Simulation summary

Within r2SCAN, Gd_Si in beta-carborundum (defect charge of -1) is found to have an on-site force constant of Gd (in any direction) of 23.4 eV/Å².